Simulation summary

MgPd₃Te₆ [P3̄1m] by PBEsol => E_f -0.38 eV/atom
HfMgSc₂Te₆ [P3̄1c] by r2SCAN+rVV10 => E_f -1.21 eV/atom
CoNi₃Si₈ [Pm3̄m] by r2SCAN => E_f -0.41 eV/atom
N₂YZr [R3̄m] by r2SCAN => E_f -1.98 eV/atom
Zr4ON [I41md] by r2SCAN => E_f -1.66 eV/atom
Pt₆SnTe [I4mm] by r2SCAN => E_f -0.20 eV/atom
SiO2 [P-62c] by r2SCAN => E_f -2.98 eV/atom; vs experiment: SiO2 (alpha quartz, P3121): formation enthalpy -910.94 kJ/mol
Ga₄Ni₆Y [P6̄m2] by r2SCAN => E_f -0.43 eV/atom